First-principles data

## 3C-SiC in F-43m, Ag on Si's site, 3C polytype, charge 0, spin 3/2, about Td symmetry, nucleus: Si with 4 C at 1.88 to 1.89 Å, 5.34 Å from the atom with the most spin, mean of 12 alike
DD-PBE0 on HSE06 geometries results
remark: the isotropic part lacks core polarization
isotropic hyperfine constant a(²⁹Si): 0.69 MHz
²⁹Si dipolar hyperfine coupling T (A∥ = a_iso + 2T): -0.12 MHz